Task: estimate the r2SCAN meta-GGA result for an ordered alloy with Se on 1 of 16 Si sites in Si (Fd-3m) (neutral Si15Se cell of symmetry R3m, in tension along [111], other stresses relaxed) (remark: the cell distorts with no load, and only one orientation of that was followed; a metastable form, as the cell has a lower one with no load).
Answer: distance between the Si-Si neighbours that the load stretches most (at 20% tensile strain) 3.102 Å